Simulation summary

At the PBE level, the (10-10) surface of Sc2Pb in P63/mmc (4.4 Å film) shows a mean distance to the closest neighbouring atom of 3.028 Å, a film thickness t from the outermost nuclear positions of 3.057 Å and a shortest interatomic contact of 2.979 Å. At the PBEsol level, the (001) facet of GeMo in P213 (d_slab = 4.9 Å) shows a mean distance to the closest neighbouring atom of 2.477 Å, a film thickness t from the outermost nuclear positions of 3.124 Å and a shortest interatomic contact of 2.410 Å. At the PBEsol level, the (100) facet of BaCl8La2 in C2/m (d_slab = 8.4 Å) shows a mean distance to the closest neighbouring atom of 2.837 Å, a film thickness t from the outermost nuclear positions of 7.615 Å and a shortest interatomic contact of 2.767 Å. At the r²SCAN level, the (11-20) facet of LuO3Y in P3m1 (d_slab = 7.3 Å) shows a mean distance to the closest neighbouring atom of 2.146 Å, a film thickness t from the outermost nuclear positions of 5.771 Å and a shortest interatomic contact of 2.078 Å.